Calculated properties

BaY₂NiO₅ in Immm, (100) slab, 5.6 Å slab | r²SCAN (remark: not the ground state) | surface energy σ 1.5 J/m2
Co₃Pt₅ in P4/mmm, (110) slab, 3.8 Å slab | r2SCAN+SOC (remark: doubtful: it includes the strain energy of another functional's geometry) | surface energy σ 2.2 J/m2
Sr₅Zn₂ in C2/c, (001) slab, 8.1 Å slab | GGA-PBEsol | surface energy σ 0.5 J/m2
AuSnBi₂ in Pmmn, (100) slab, 3.9 Å slab | mBEEF (remark: doubtful: it includes the strain energy of another functional's geometry) | surface energy σ 0.4 J/m2
MgSO4 in I41/amd, (110) surface, 11.6 Å film | HSE | surface energy σ 0.4 J/m2
LaPdNiGe₂ in P4/nmm, (100) slab, 4.2 Å slab | optB86b-vdW (remark: doubtful: it includes the strain energy of another functional's geometry) | surface energy σ 1.4 J/m2
Ti₃IrO in Cmcm, (110) slab, 8.6 Å slab | GGA-PBEsol (remark: doubtful: the cells may differ in a second way, such as a distortion that only some of them made, so their differences needn't come from the stated change) | surface energy σ 2.3 J/m2
HfV₆Ge₆ in P6/mmm, (101̄1) slab, 3.9 Å slab | GGA-PBEsol | surface energy σ 1.9 J/m2
La₄InTe₃ in I4/mmm, (100) slab, 12.8 Å slab | r2SCAN+SOC (remark: doubtful: it includes the strain energy of another functional's geometry) | surface energy σ 0.5 J/m2
ScNbCo₂ in P4/mmm, (110) slab, 6.4 Å slab | r²SCAN (remark: doubtful: it includes the strain energy of another functional's geometry) | surface energy σ 2.0 J/m2
Pt₄AgZn₅ in P4/mmm, (110) slab, 8.0 Å slab | PET-OMAD-S (machine-learned potential) | surface energy σ 1.6 J/m2
YCuOSe in P4/nmm, (100) surface, 3.8 Å film | mBEEF (remark: doubtful: it includes the strain energy of another functional's geometry) | surface energy σ 0.6 J/m2